the reaction CNH* → NH* + C* on Ru(10-15) / harmonic transition-state theory on r2SCAN+rVV10//rev-vdW-DF2 (remark: the same calculation in rev-vdW-DF2 missed its lab check on barriers) / log10 of the forward rate constant in s⁻¹ (200 °C) 1.7 / log10 of the forward rate constant in s⁻¹ (300 °C) 3.7 / log10 of the forward rate constant in s⁻¹ (400 °C) 5.1 / log10 of the backward rate constant in s⁻¹ (300 °C, per site at unit coverages) 2.9
surface reaction SiHBr₂_ads → SiBr₂_ads + H_ads on single-crystal Mo(111) / harmonic transition-state theory on r2SCAN+rVV10//rev-vdW-DF2 (remark: the same calculation in rev-vdW-DF2 missed its lab check on barriers; the path may rise further; only an estimate, as no saddle converged; further bonds break past the saddle) / log10 of the forward rate constant in s⁻¹ (200 °C) 10.9 / log10 of the forward rate constant in s⁻¹ (300 °C) 11.4 / log10 of the forward rate constant in s⁻¹ (400 °C) 11.7 / log10 of the backward rate constant in s⁻¹ (300 °C, per site at unit coverages) 7.9
NH₃ + Cl → NH₂ + HCl reaction with all species adsorbed on Ir(111) / harmonic transition-state theory on r2SCAN+rVV10//rev-vdW-DF2 (remark: the same calculation in rev-vdW-DF2 missed its lab check on barriers) / log10 of the forward rate constant in s⁻¹ (200 °C, per site at unit coverages) -7.3 / log10 of the forward rate constant in s⁻¹ (300 °C, per site at unit coverages) -3.9 / log10 of the forward rate constant in s⁻¹ (400 °C, per site at unit coverages) -1.5 / log10 of the backward rate constant in s⁻¹ (300 °C, per site at unit coverages) 8.5
reaction of adsorbed Ni(CH₂CHCH₂) with adsorbed H to give adsorbed Ni and adsorbed CH₃CHCH₂ on Al/Ni-terminated NiAl(110) / harmonic transition-state theory on optB88-vdW//rev-vdW-DF2 (remark: the same calculation in rev-vdW-DF2 missed its lab check on barriers; the saddle is only one stage's, and another may be higher; DFT didn't follow the whole path) / log10 of the forward rate constant in s⁻¹ (200 °C, per site at unit coverages) -0.5 / log10 of the forward rate constant in s⁻¹ (300 °C, per site at unit coverages) 1.7 / log10 of the forward rate constant in s⁻¹ (400 °C, per site at unit coverages) 3.2 / log10 of the backward rate constant in s⁻¹ (300 °C, per site at unit coverages) 8.7
the reaction CH3C(CH)O* → CH3C(C)O* + H* on Rh(111) / harmonic transition-state theory on RPBE//rev-vdW-DF2 / log10 of the forward rate constant in s⁻¹ (200 °C) 6.5 / log10 of the forward rate constant in s⁻¹ (300 °C) 7.6 / log10 of the forward rate constant in s⁻¹ (400 °C) 8.5 / log10 of the backward rate constant in s⁻¹ (300 °C, per site at unit coverages) 8.3
surface reaction CHCO_ads → CHC_ads + O_ads on single-crystal Co(0001) / harmonic transition-state theory on r2SCAN+rVV10//rev-vdW-DF2 (remark: the same calculation in rev-vdW-DF2 missed its lab check on barriers) / log10 of the forward rate constant in s⁻¹ (200 °C) -3.5 / log10 of the forward rate constant in s⁻¹ (300 °C) -0.7 / log10 of the forward rate constant in s⁻¹ (400 °C) 1.3 / log10 of the backward rate constant in s⁻¹ (300 °C, per site at unit coverages) -4.3
breakdown of CH₃C(CH₂)(CH₃)NH₂ already adsorbed on N/Ti-terminated TiN(100) into CH₃C(CH₂)CH₃* and NH₂* / harmonic transition-state theory on rev-vdW-DF2 (remark: this method missed its lab check on barriers) / log10 of the forward rate constant in s⁻¹ (200 °C) 5.6 / log10 of the forward rate constant in s⁻¹ (300 °C) 7.1 / log10 of the forward rate constant in s⁻¹ (400 °C) 8.2 / log10 of the backward rate constant in s⁻¹ (300 °C, per site at unit coverages) 5.1
the reaction CHNH2* → CNH2* + H* on Si-terminated tetragonal MoSi2(112) / harmonic transition-state theory on RPBE//rev-vdW-DF2 (remark: the surface itself rearranges) / log10 of the forward rate constant in s⁻¹ (200 °C) 4.4 / log10 of the forward rate constant in s⁻¹ (300 °C) 6.0 / log10 of the forward rate constant in s⁻¹ (400 °C) 7.1
the reaction CH3F* → CH3* + F* on N-terminated ε-TaN(10-11) / harmonic transition-state theory on rev-vdW-DF2 (remark: this method missed its lab check on barriers; a structure isn't fully relaxed) / log10 of the forward rate constant in s⁻¹ (200 °C) 10.3 / log10 of the forward rate constant in s⁻¹ (300 °C) 10.9 / log10 of the forward rate constant in s⁻¹ (400 °C) 11.3 / log10 of the backward rate constant in s⁻¹ (300 °C, per site at unit coverages) -15.8 / log10 of the reaction probability per collision from the gas (300 °C) 0.0
the reaction TaF4* → TaF3* + F* on Si-terminated TaSi2(10-12) / harmonic transition-state theory on rev-vdW-DF2 (remark: this method missed its lab check on barriers; the barrier may be far too high, as the path may not begin at the reactant's lowest pose) / log10 of the forward rate constant in s⁻¹ (200 °C) 5.0 / log10 of the forward rate constant in s⁻¹ (300 °C) 6.3 / log10 of the forward rate constant in s⁻¹ (400 °C) 7.2 / log10 of the backward rate constant in s⁻¹ (300 °C, per site at unit coverages) 8.9
reaction CCC* → C2* + C* on Si-terminated TiSi(210) (axes b < c < a) / harmonic transition-state theory on rev-vdW-DF2 (remark: this method missed its lab check on barriers; the surface itself rearranges) / log10 of the forward rate constant in s⁻¹ (200 °C) -8.1 / log10 of the forward rate constant in s⁻¹ (300 °C) -4.4 / log10 of the forward rate constant in s⁻¹ (400 °C) -1.8 / log10 of the backward rate constant in s⁻¹ (300 °C, per site at unit coverages) 2.2
transfer of one H atom from adsorbed cyclo[C(CH₂CH₃)(SiH₂)CHCHCHCH] to the surface, giving cyclo[C(CH₂CH₃)(SiH)CHCHCHCH]*, on the silicon-terminated (111) facet of CoSi₂ / harmonic transition-state theory on rev-vdW-DF2 (remark: this method missed its lab check on barriers) / log10 of the forward rate constant in s⁻¹ (200 °C) 12.6 / log10 of the forward rate constant in s⁻¹ (300 °C) 13.0 / log10 of the forward rate constant in s⁻¹ (400 °C) 13.1 / log10 of the backward rate constant in s⁻¹ (300 °C, per site at unit coverages) 8.1